First-principles data

At the r²SCAN+D4 level, CuBi₂Sb₂ [R3̄m] shows a formation energy of 0.1 eV per atom.
At the r²SCAN+rVV10 level, SrLaInSeS₃ [Pnma] shows a formation energy of -1.9 eV per atom.
At the r²SCAN+rVV10 level, TeSe₂ [Pbca] shows a formation energy of 0.1 eV per atom.
According to r²SCAN, KBa₃Hf₂NbO₁₀ [Amm2] has a formation energy of -3.3 eV per atom.
At the HSE level, Sr₅O₂(AsO₄)₂ [P2₁] shows a formation energy of -2.4 eV per atom.
According to r²SCAN+rVV10, KAuTe [P6₃/mmc] has a formation energy of -0.7 eV per atom.
According to r²SCAN, CaTi₆VN₈ [Fm3̄m] has a formation energy of -1.7 eV per atom.
According to GGA-PBEsol, K4Sc14S21 [C2/m] has a formation energy of -1.9 eV per atom.
According to r²SCAN, protactinium(V) fluoride (PaF₅) [Cmc2₁] has a formation energy of -4.0 eV per atom.
According to r²SCAN, Na₃Ge₃TaSi₂O₁₄ [P1] has a formation energy of -2.4 eV per atom.
According to r²SCAN+rVV10, CsPt₃In₂Ga₂ [P4mm] has a formation energy of -0.4 eV per atom.
At the r²SCAN level, NaZr₃Nb₆N₆S₆ [P3̄1m] shows a formation energy of -1.5 eV per atom.
According to GGA-PBEsol, Hf₂GeN₄ [Fd3̄m] has a formation energy of -1.1 eV per atom.
At the r²SCAN level, HfTa₂Nb₂W₁₂Os₂ [R3̄m] shows a formation energy of -0.2 eV per atom.
At the r²SCAN+rVV10 level, NaLi2Sr8Cu2Si4Cl5 [P2/m] shows a formation energy of -1.3 eV per atom.
According to r²SCAN, MgRh2IrGaGe [Pnma] has a formation energy of -0.6 eV per atom.
At the r²SCAN+rVV10 level, CdP₂O₄F₄ [P2/c] shows a formation energy of -2.5 eV per atom.
According to r²SCAN, Zr5Cd2PbB8 [P3m1] has a formation energy of -0.8 eV per atom.
According to r²SCAN, Sc₇Ti₂₂TaW₃N₃₃ [Cm] has a formation energy of -1.8 eV per atom.
According to r²SCAN, MgPtAu₃ScO₆ [P6₃22] has a formation energy of -1.5 eV per atom.
At the r²SCANh level, Zn₈Al₇GeSiP₇S₈ [R3m] shows a formation energy of -0.8 eV per atom.
At the HSE06+D3 level, Zn₄Ga₇O₄N₇HF [Pmn2₁] shows a formation energy of -1.0 eV per atom.
According to r²SCAN+rVV10, CsSc₃Te₅ [C2/m] has a formation energy of -1.5 eV per atom.
At the r²SCAN level, SrCrO4 [I41/a] shows a formation energy of -2.5 eV per atom. Experiment gives SrCrO4 (monoclinic, P21/c) a formation enthalpy of -1435 kJ/mol.
According to r²SCAN, CaIr₂O₆ [P3̄1m] has a formation energy of -1.4 eV per atom.
According to HSE, ZnZrS [P4/nmm] has a formation energy of -1.0 eV per atom.
At the HSE06+D3 level, Sn₂GeWSe₅ [Pc] shows a formation energy of -0.5 eV per atom.
According to r²SCAN, Cs₃Nb₈O₁₂ [I4/mmm] has a formation energy of -2.3 eV per atom.
According to r²SCAN+rVV10, CsTa₄Si₈N₁₆ [P6̄m2] has a formation energy of -1.3 eV per atom.
According to r²SCAN+U, NaCa₃CeV₃O₁₃ [P2₁] has a formation energy of -3.0 eV per atom.
According to GGA-PBEsol, In₇Zr₁₀N₁₅ [P3̄m1] has a formation energy of -1.2 eV per atom.
According to r²SCAN, Co₂TaAl [P4/mmm] has a formation energy of -0.4 eV per atom.